Calculated properties

Within r²SCAN+rVV10//rev-vdW-DF2, Si3H8 on the Si-terminated tetragonal WSi2(112) surface at an initial Cl coverage of 8.0 atoms/nm² (lateral cell area: 1.24 nm²) (remark: the same calculation in rev-vdW-DF2 missed its lab check on clean surfaces; the surface itself rearranges; the layer rearranges into a lower form than its reference; the layer has a lower arrangement that the search missed; may include a further rebuilding of the surface) is found to have an adsorption energy (negative values indicate binding) of -0.48 eV and an adsorption energy difference from the bare surface (positive if weaker) of 0.04 eV.
Within PBEsol on HSE06 geometries, a Cu_{i}-Sr_{Hf} pair in monoclinic HfO2 (P21/c) (charge 0, spin 1/2, about C1 symmetry, nucleus: Hf with 7 O at 2.04 to 2.24 Å and 1 Cu at 2.55 Å, 2.55 Å from the atom with the most spin) (remark: hardly checked against measurements for such a metal; the isotropic part lacks core polarization) is found to have a ¹⁷⁷Hf isotropic hyperfine parameter a_iso of -5.85 MHz and a ¹⁷⁷Hf anisotropic hyperfine parameter b (A∥ = a + 2b) of -0.22 MHz.
Within r²SCAN, a Ga atom (with a share of the trapped electrons; neighbours O at 1.88, 1.95 and 1.97 Å; nearest metal In at 2.91 Å; 1.35 Å from the defect) at an O vacancy with one H 2.6 Å away (charge -1; as H on metal; the missing O was bonded to 1 In and 2 Ga; the metals nearest to the vacant site are Ga at 1.4 Å, In at 1.9 Å, Ga at 2.1 Å, Zn at 3.1 Å and Ga at 3.4 Å) in amorphous In-Ga-Zn oxide (In:Ga:Zn = 1:4:1) (remark: not checked against measurements; a learned potential made the glass; metals trap two of the electrons, and in HSE06 such forms are almost never as stable as charge +1; without the cell's charged background, about 0.2 eV higher per unit of positive charge; with the core hole its sign may differ) is found to have a Ga 1s binding energy shift without final-state effects, relative to the Ga average in the defect-free film of -0.05 eV and an initial-state Ga 1s core-level binding energy shift relative to the same atom in the defect-free structure of -0.14 eV.
Within binary-encounter-Bethe (BEB) theory on G0W0 levels//ωB97X-D3(BJ), gaseous AlMe(NEtMe) (name: (ethylmethylamido)(methyl)aluminium) (remark: not checked against measurements) is found to have an electron-impact ionization rate constant (Maxwellian EEDF, Te = 2 eV) of 9.4e-16 m³/s, an electron-impact ionization rate constant (Maxwellian EEDF, Te = 3 eV) of 5.7e-15 m³/s, an electron-impact ionization rate constant (Maxwellian EEDF, Te = 5 eV) of 3e-14 m³/s and an electron-impact ionization rate constant (Maxwellian EEDF, Te = 10 eV) of 1.4e-13 m³/s.